DFT results

GAM run on SnAlBa2As (space group No. 11) finished: formation enthalpy = -0.25 eV per atom
SG4 run on V2BaF12 (space group No. 1) (remark: doubtful: it includes the strain energy of another functional's geometry) finished: formation enthalpy = -2.92 eV per atom
r²SCAN+SOC run on TiRu6Si5 (space group Cmmm) (remark: doubtful: it includes the strain energy of another functional's geometry) finished: formation enthalpy = -0.74 eV per atom
DFT (PBEsol) run on Cs3RbTl2Cl10 (space group Pmm2) finished: formation enthalpy = -1.42 eV per atom
r2SCAN meta-GGA run on Mg2SeTe (space group No. 160) finished: formation enthalpy = -1.24 eV per atom
MACE-MPA-0 (machine-learned potential) run on AlBa3O (space group No. 221) finished: formation enthalpy = -1.10 eV per atom
HSE06 hybrid DFT run on Ga3NiSr (space group No. 107) (remark: doubtful: it includes the strain energy of another functional's geometry) finished: formation enthalpy = -0.44 eV per atom
SevenNet-l3i5 (machine-learned potential) run on GaIn2Sc2N5 (space group No. 71) finished: formation enthalpy = -0.64 eV per atom
DFT (PBEsol) run on Cu8HgMgP4 (space group No. 12) finished: formation enthalpy = -0.07 eV per atom
DFT (PBEsol) run on AlRhIrW (space group No. 139) finished: formation enthalpy = -0.63 eV per atom
DFT-LDA run on Mn2Ti7 (space group No. 12) (remark: doubtful: it includes the strain energy of another functional's geometry) finished: formation enthalpy = -0.12 eV per atom
r2SCAN meta-GGA run on La4Mg5Ca (space group No. 123) finished: formation enthalpy = -0.11 eV per atom
r2SCAN meta-GGA run on Co2La2Ge2N (space group No. 12) finished: formation enthalpy = -0.74 eV per atom
DFT (PBEsol) run on CuAg2Co2 (space group No. 160) finished: formation enthalpy = 0.36 eV per atom
HSE06 hybrid DFT run on SnAg2BaS2Se2 (space group No. 5) finished: formation enthalpy = -0.88 eV per atom
DFT (PBEsol) run on Al2Ga3P2As3 (space group No. 5) finished: formation enthalpy = -0.41 eV per atom